Computed values

## ordered W<sub>0.75</sub>Mo<sub>0.25</sub>Si<sub>2</sub>(010) [#71], film 11.8 angstroms in thickness
DFT (PBE) results
theoretical bandgap: 0.0 eV